{"formula": "NaGaTe2", "sg": "I4/mcm", "xc": "Boltzmann equation in r2SCAN", "mean width of the phonons, as a share of their frequency, at 300 K by the Boltzmann equation in r2SCAN [%]": 10.10}
{"formula": "Sr6SnO8", "sg": "Fm-3m", "xc": "r2SCAN meta-GGA", "shear modulus [GPa]": 55, "Young's modulus [GPa]": 139}
{"formula": "Li2Ba3Pb5", "sg": "Immm", "xc": "r2SCAN meta-GGA", "density [g/cm³]": 7.08, "energy above competing phases [meV/atom]": 85, "cohesive energy [eV/atom]": 2.88, "states at Fermi level [per eV per atom]": 0.21}
{"formula": "GeCl", "sg": "R-3m", "xc": "r2SCAN+D4", "shear modulus [GPa]": 11, "Young's modulus [GPa]": 28}